{"formula": "Ge", "case": "complex formed by a fluorine interstitial and a lattice vacancy, at the measured lattice, charge 0, spin 1/2, about Cs symmetry, nucleus: Ge with 4 Ge at 2.43 to 2.45 Å, 2.43 Å from the atom with the most spin", "xc": "PBEsol on HSE06 geometries", "remark": "sensitive to the k-mesh; the isotropic part lacks core polarization", "isotropic hyperfine coupling A_iso of the ⁷³Ge nucleus [MHz]": -10.2, "b(⁷³Ge) (hyperfine tensor with A∥ = a + 2b) [MHz]": -2.07}